compound; symmetry; system; functional; remark; result
MnInAlO4; Imma; -; PBE+U; -; net magnetization 0.00 Bohr magnetons per atom
Ge4SSeTe2; -; 2D sheet, +3% biaxial strain in its plane; rev-vdW-DF2; -; electron affinity 4.03 eV
CoAg2Al; #156; at 10 GPa; RPBE; -; calculated VBM–CBM gap 0.00 eV
As4S3Te3; C2/m; -; LDA; doubtful: the gap is so narrow that the bands may be crossed or inverted; calculated minimum direct band gap 0.114 eV
Co4HfZrSi4; C2/m; -; GGA-PBEsol; -; "lattice parameter a 10.24 Å; unit-cell parameter b 3.698 Å; lattice parameter c 7.393 Å; D_calc 7.858 g/cc; avg. NN distance r_NN 2.343 Å; conventional-cell β 111.2 degrees"
Fe3CoPt4Ni4; #25; -; PET-OMat-S (machine-learned potential); -; cell volume per atom 12.8 Å3/atom
Al2PAs; #8; -; GFN1-xTB (tight binding); -; incompressibility 69 GPa
HfReS3Se; #156; +1.5% shear strain between [1-100] and [0001]; PBE+D3(BJ); -; calculated VBM–CBM gap 0.00 eV